compound	system	functional	remark	result
wurtzite-type CoO(0001) surface with a bridging OH coverage of 5.7 nm⁻² (model of the native oxide of Co)	reaction O-H* + Hf(NMe2)4 → O-Hf(NMe2)3* + HNMe2 (Hf(NMe2)4 = tetrakis(dimethylamido)hafnium) at a full inhibitor layer of ethanol (bound by EtOH + OH* → C2H5O* + H2O; 5.7 per nm²), less one molecule per cell,, 1.40 nm² supercell, gas pressure 10 Pa	transition-state theory on optB88-vdW//r2SCAN+rVV10	not checked against measurements; this method nearly closes the oxide's gap; with estimated vibrations	log10 of the rate constant from the adsorbed state in s⁻¹ at 250 °C -6.1
bare TiN(100) slab	reaction Mo(cht)(CO)3 → Mo(cht)(CO)2* + CO* (Mo(cht)(CO)3 = tricarbonyl(cycloheptatriene)molybdenum) at a full inhibitor layer of pyridine (bound by pyridine → C5H4N* + ½ H2; 4.5 per nm²), 1.78 nm² supercell, gas pressure 10 Pa	transition-state theory on rev-vdW-DF2//r2SCAN+rVV10	not checked against measurements; from a constrained structure, not a true saddle; its electronic state is in doubt; with estimated vibrations	log10 of the rate constant from the adsorbed state in s⁻¹ at 250 °C -56.3
clean Cu(111) surface	reaction HfCl4 → HfCl3* + Cl* at a full inhibitor layer of butyl(dimethylamino)dimethylsilane (bound by SiMe2(nBu)(NMe2) → SiC8H20N* + ½ H2; 1.3 per nm²), 1.48 nm² supercell, gas pressure 10 Pa	transition-state theory on optB88-vdW//r2SCAN+rVV10	not checked against measurements; from a constrained structure, not a true saddle; the top may be a constrained point on the way into the layer; with estimated vibrations	log10 of the rate constant from the adsorbed state in s⁻¹ at 250 °C 10.3; log kb (base 10, backward reaction, s⁻¹) at 250 °C 10.7
clean W(110) surface	reaction [C4H9S]* + AlEt3 → Et* + [C4H9S]AlEt2 (AlEt3 = triethylaluminium) at a full inhibitor layer of butanethiol (bound by BuSH → C4H9S* + ½ H2; 6.1 per nm²), 1.48 nm² supercell, gas pressure 10 Pa	transition-state theory on rev-vdW-DF2//r2SCAN+rVV10	not checked against measurements; an inhibitor lifts off the surface, over an unknown barrier; from a constrained structure, not a true saddle; with estimated vibrations	log10 of the rate constant from the adsorbed state in s⁻¹ at 250 °C -31.9
a-SiO2 with an OH site density of 4.1 sites/nm²	reaction O-H* + Ru(acac)3 → O-Ru(acac)2* + Hacac (Ru(acac)3 = tris(acetylacetonato)ruthenium) at a full inhibitor layer of acetic acid (bound by AcOH + OH* → C2H3O2* + H2O; 3.4 per nm²), less one molecule per cell,, 1.45 nm² supercell, gas pressure 10 Pa	transition-state theory on HSE06-D3(BJ)//r2SCAN+rVV10	not checked against measurements; crowded by its periodic images; from a constrained structure, not a true saddle; one patch of a glass that a learned potential made; the slab has a lower form; the top may be a constrained point on the way into the layer; with estimated vibrations	log10 of the rate constant from the adsorbed state in s⁻¹ at 250 °C -5.7
amorphous Al2O3 with 7.2 OH per nm²	reaction O-H* + Mo(NtBu)2(NMe2)2 → O-Mo(NtBu)2(NMe2)* + HNMe2 (Mo(NtBu)2(NMe2)2 = bis(tert-butylimido)bis(dimethylamido)molybdenum) at a full inhibitor layer of ethanol (bound by EtOH + OH* → C2H5O* + H2O; 5.4 per nm²), less one molecule per cell,, 1.11 nm² cell, gas at 10 Pa	transition-state theory on ωB97M-V//r2SCAN+rVV10	not checked against measurements; crowded by its periodic images; from a constrained structure, not a true saddle; one patch of a glass that a learned potential made; the slab has a lower form; the top may be a constrained point on the way into the layer; with estimated vibrations	log10 of the rate constant from the adsorbed state in s⁻¹ at 250 °C -12.1
clean Ru(0001) surface	reaction [C4H9S]* + CCTBA → [C4H9S]Co2(CO)5(C6H10)* + CO (CCTBA = dicobalt hexacarbonyl tert-butylacetylene) at a full inhibitor layer of butanethiol (bound by BuSH → C4H9S* + ½ H2; 5.7 per nm²), 1.57 nm² supercell, gas pressure 10 Pa	transition-state theory on optB88-vdW//r2SCAN+rVV10	not checked against measurements; from a constrained structure, not a true saddle; with estimated vibrations	log10 of the rate constant from the adsorbed state in s⁻¹ at 250 °C -60.4
a-HfO2 with an OH site density of 6.7 sites/nm²	reaction acetone → acetone* (bound by its C and its O), 1.19 nm² supercell, gas pressure 10 Pa	transition-state theory on optB88-vdW//r2SCAN+rVV10	r2SCAN+rVV10 missed its lab check on sticking probabilities; one patch of a glass that a learned potential made; with estimated vibrations	log10 of the rate constant from the adsorbed state in s⁻¹ at 250 °C 6.1
bare Mo(110)	reaction MoO2Cl2 → MoO2Cl2* (between the inhibitors) at a full inhibitor layer of CF3C2H4SH (bound by CF3C2H4SH → C3H4SF3* + ½ H2; 5.9 per nm²), 1.54 nm² cell, gas at 10 Pa	transition-state theory on optB88-vdW//r2SCAN+rVV10	not checked against measurements; from a constrained structure, not a true saddle; its electronic state is in doubt; the inhibitors move aside, over an unknown barrier; the top may be a constrained point on the way into the layer; with estimated vibrations	log10 of the rate constant from the adsorbed state in s⁻¹ at 400 °C -13.1
dimerized Si(100)-(2×1) surface saturated with one H atom per dimer atom	reaction NiCp2 → NiC10H10* (in which the surface's Si-Si bond parts; NiCp2 = bis(cyclopentadienyl)nickel), 1.18 nm² supercell, gas pressure 10 Pa	transition-state theory on rev-vdW-DF2//r2SCAN+rVV10	this method missed its lab check on sticking probabilities; a spin crossing wasn't calculated; its electronic state is in doubt; with estimated vibrations	log10 of the rate constant from the adsorbed state in s⁻¹ at 250 °C -2.6
clean Co(0001) surface	reaction HfCl4 → HfCl3* + Cl* at a full inhibitor layer of trimethoxy(propyl)silane (bound by Si(nPr)(OMe)3 → SiC6H15O3* + ½ H2; 1.4 per nm²), less one molecule per cell,, 1.47 nm² supercell, gas pressure 10 Pa	transition-state theory on optB88-vdW//r2SCAN+rVV10	not checked against measurements; from a constrained structure, not a true saddle; with estimated vibrations	log10 of the rate constant from the adsorbed state in s⁻¹ at 250 °C 11.1
bare β-Mo2N(001)	reaction Hf(NMe2)4 → Hf(NMe2)3* + NMe2* (Hf(NMe2)4 = tetrakis(dimethylamido)hafnium), 1.44 nm² cell, gas at 10 Pa	transition-state theory on optB88-vdW//r2SCAN+rVV10	r2SCAN+rVV10 missed its lab check on sticking probabilities; its electronic state is in doubt; r2SCAN+rVV10's magnetism here may be an artefact; the saddle may be that of another motion; the slab has a lower form; with estimated vibrations	log10 of the rate constant from the adsorbed state in s⁻¹ at 250 °C 5.9
dimerized Ge(100)-(2×1) surface saturated with one H atom per dimer atom	reaction PH2(tBu) → PH2* + tBu* (PH2(tBu) = (tert-butyl)phosphine), 1.28 nm² supercell, gas pressure 10 Pa	transition-state theory on HSE06-D3(BJ)//r2SCAN+rVV10	r2SCAN+rVV10 missed its lab check on sticking probabilities; a higher saddle may lie on the way; a lower path may exist; with estimated vibrations	log10 of the rate constant from the adsorbed state in s⁻¹ at 250 °C -19.6
bare Si0.5Ge0.5(100), with buckled dimers (p(2×2))	reaction Si3H8 → Si2H5* + SiH3*, 1.22 nm² cell, gas at 10 Pa	transition-state theory on optB88-vdW//r2SCAN+rVV10	r2SCAN+rVV10 missed its lab check on sticking probabilities; a lower path may exist; one random arrangement of the alloy; with estimated vibrations	log10 of the rate constant from the adsorbed state in s⁻¹ at 250 °C 4.9
model Ru native oxide: disordered RuO2 overlayer on Ru(0001), 3.8 OH per nm²	reaction O-H* + Ru(tmm)(CO)3 → O-Ru(CO)3(tmm·H)* (Ru(tmm)(CO)3 = tricarbonyl(trimethylenemethane)ruthenium) at a full inhibitor layer of acetylacetone (enol) (bound by Hacac + OH* → C5H7O2* + H2O; 2.5 per nm²), less one molecule per cell,, 1.57 nm² supercell, gas pressure 10 Pa	transition-state theory on rev-vdW-DF2//r2SCAN+rVV10	not checked against measurements; from a constrained structure, not a true saddle; its electronic state is in doubt; one patch of a glass that a learned potential made; the true top may be higher; with estimated vibrations	log10 of the rate constant from the adsorbed state in s⁻¹ at 250 °C 1.0; log kb (base 10, backward reaction, s⁻¹) at 250 °C 5.0; log10 of the one-way (forward) rate per site in s⁻¹ at 250 °C, with no reverse reaction -5.9